Compound & Symmetry & Case & Theory & Remark & Result \\
\hline
SiI3CH3* on Si-terminated TaSi2(10-12) & - & - & r2SCAN+rVV10//rev-vdW-DF2 & the same calculation in rev-vdW-DF2 missed its lab check on binding energies & ΔG_ads (harmonic approximation, 200 °C, 10 Pa) 0.68 eV; ΔG_ads (harmonic approximation, 300 °C, 10 Pa) 0.95 eV; ΔG_ads (harmonic approximation, 400 °C, 10 Pa) 1.21 eV \\
Si-terminated bare CoSi2(111) surface (outermost trilayer Si-Co-Si) & - & N atom (bonded to 2 C and Sn, and to Si of the surface; N-C 1.46 to 1.47 Å, N-Sn 2.46 Å, N-surface Si 1.86 Å; one of 2 alike) of intact adsorbed Sn(NMe2)4, coverage 0.91 per nm² & PBEsol ΔSCF on r2SCAN+rVV10 geometries & not checked against measurements; partly dissociated, with a bond stretched by over 18%; at best metastable, as a reacted form is lower & Fermi-referenced nitrogen 1s binding energy plus the adsorbate-free surface's work function, minus the 1s binding energy of nitrogen bonded to 2 C and Sn in gaseous Sn(NMe2)4 0.34 eV \\
bare (001)-oriented C54 TiSi2 compared to amorphous SiO2 having 4.1 OH sites per square nanometer & - & initial uptake of HfCl4 after the inhibitor trimethoxy(propyl)silane (100 Pa; a layer with a one-molecule gap in each cell wherever it stays), precursor at 10 Pa & transition-state theory on optB88-vdW//r2SCAN+rVV10 (no better than guessing on published processes) & r2SCAN+rVV10 missed its lab check on sticking probabilities; first steps on ideal surfaces, not a film's selectivity; one patch of a glass that a learned potential made; the slab has a lower form; this approach missed its lab check on selectivity; uptake on TiSi2(001) is rough & log10 of the uptake rate on TiSi2(001) over that on SiO2 at 150 °C 0.0; log10 of the uptake rate on TiSi2(001) over that on SiO2 at 250 °C 0.0; log10 of the uptake rate on TiSi2(001) over that on SiO2 at 350 °C 0.0 \\
Pt in place of one Si atom 4.5 Å below the Si-terminated hexagonal MoSi2(10-11) surface & - & - & BEEF-vdW on rescaled rev-vdW-DF2 geometries & the same calculation in rev-vdW-DF2 missed its lab check on pure metals & E_f(Pt_Si) with respect to solid Pt and Si 1.42 eV \\
α-germanium telluride & R3m, rhombohedral & Sb_Te defect, in the growth that favours it most, with chemical potentials relative to the elements of -0.28 eV for Sb and -0.08 eV for Te & r2SCAN+rVV10 with HSE06 band edges & not checked against measurements & E_form at the VBM (q = -1) 0.88 eV; formation energy for E_F in the middle of the band gap 0.52 eV \\
amorphous Si3N4 with 4.3×10¹⁴ cm⁻² NH2 and 4.3×10¹⁴ cm⁻² NH & - & reaction N-H* + Ru(cymene)(chd) → N-Ru(cymene)(chd·H)* (Ru(cymene)(chd) = (1,3-cyclohexadiene)(p-cymene)ruthenium) at a full inhibitor layer of acetylacetone (enol) (bound by Hacac + NH2* → C5H7O2* + NH3; 3.4 per nm²), 1.16 nm² cell, gas at 10 Pa & transition-state theory on HSE06-D3(BJ)//r2SCAN+rVV10 & not checked against measurements; from a constrained structure, not a true saddle; its edge-sharing tetrahedra may be unusually reactive; one patch of a glass that a learned potential made; the final products' energy is unknown; the slab has a lower form; with estimated vibrations & log10(r_net / s⁻¹) per site at 150 °C, competing reactions neglected -63.8; log10(r_net / s⁻¹) per site at 250 °C, competing reactions neglected -51.8; log10(r_net / s⁻¹) per site at 350 °C, competing reactions neglected -43.6 \\
stepped H-terminated 4H-SiC(0001) surface with bilayer-high steps & - & reaction SiH2Cl2(g) + H* → SiH2Cl* + HCl(g) (exchange with a surface group; the two bonds swap partners) at a surface C atom at a step's edge, 2.62 nm² cell & r2SCAN+rVV10 & not checked against measurements & activation barrier from the adsorbed state 3.46 eV; energy of the transition state above the separated reactants 3.16 eV; reverse barrier from the adsorbed products 2.13 eV; overall energy barrier including desorption (largest rise from any state to a later one) 3.46 eV \\
cubic GaP (gallium phosphide) & F-43m, cubic & zirconium replacing gallium at the intrinsic stacking fault on the (111) plane, charge +1, relative to its site in the bulk on the polar fault's lower-energy side & HSE06 on r2SCAN geometries (VASP) & not checked against measurements; uncertain by about 0.005 eV from the potential step across the fault & site energy at 0.4 Å from the fault center toward the cation face (hexagonal stacking) -0.138 eV; site energy at 2.8 Å from the fault center toward the anion face (hexagonal stacking) -0.073 eV \\
amorphous InGaZnO4 of low density (5.53 g/cm³) & - & O atom (bonded to 3 Ga; 2.45 Å from the defect) at an O vacancy (charge +2; the missing O was bonded to 3 Ga and 1 Zn; nearest metals Ga at 2.1 Å, Zn at 2.3 Å, Ga at 2.4 Å, Ga at 2.4 Å and Ga at 3.1 Å) & LAK on r2SCAN geometries & such values missed their lab check; a learned potential made the glass & ¹⁷O QCC (C_Q) 5.23 MHz \\
unsupported 6-cation-layer Hf0.5Zr0.5O2 (110) slab cleaved from the tetragonal P42/nmc phase & - & indexed on a 3.6 × 3.6 × 5.2 Å cell, Hf and Zr in alternate planes, at +1.5% biaxial strain, bare, held to its symmetry & one-shot HSE06 on r2SCAN+rVV10 orbitals and geometries & not checked against measurements; keeps its phase only while its symmetry is held; the k-mesh can miss a band edge & ionization energy averaged over both surfaces 8.00 eV; depth of the conduction band minimum below the vacuum level, averaged over both faces 3.12 eV; calculated band gap (counting any surface states) 4.9 eV \\
zinc-blende GeSi & - & Fe_Si defect & HSE06 & less sure for a partly filled d or f shell; this method missed its lab check & (0/-1) CTL above the VBM 0.50 eV; (0/-1) CTL below the CBM 0.60 eV \\
elementary step WOF4* + * → WOF3* + F* on tetragonal WSi2(112) with Si termination & - & - & r2SCAN+rVV10//rev-vdW-DF2 & this method puts whole depositions too far uphill & reaction energy relative to isolated adsorbed species, without coadsorbate interactions -2.79 eV \\
a-Al2O3 with a surface OH coverage of 7.2 per nm² & - & inhibitor layer of 1,2,4-triazole (bound by triazole + OH* → C2H2N3* + H2O), 1.11 nm² cell & r2SCAN+rVV10 & this method missed its lab check on layers' densities and losses; another form might fill its gaps; one patch of a glass that a learned potential made; sensitive to the site; some protons have moved; the slab has a lower form & saturated surface coverage, with filling stopped when sites run out or the energy gain per further molecule is more than 0.6 eV below that of the first 2.7 molecules per nm² \\
gas-phase dissociative attachment (e + SO2(OH) → OH⁻ + SO2) & - & - & CCSD(T)//ωB97X-D3(BJ) & not checked against measurements & thermochemical onset at 0 K -0.71 eV \\
gas-phase oxidative addition of Si2H6 to Co(CH2CHCH2)(CO)2 to form Co(CH2CHCH2)(SiH3)2(CO)2 & - & - & r2SCAN-D4//ωB97X-D3(BJ) & the same calculation in ωB97M-V missed its lab check on activation energies & H(TS) − H(separated reactants) at 298 K on the singlet (S = 0) surface 22.8 kJ mol⁻¹ \\
cubic Ta (tantalum) & Im-3m, cubic & free-standing (110) slab, 1.4 nm thick,, 6 atomic layers & PBEsol + non-self-consistent spin-orbit coupling on rescaled r2SCAN geometries & - & N(E_F) 1.29 states/(eV atom) \\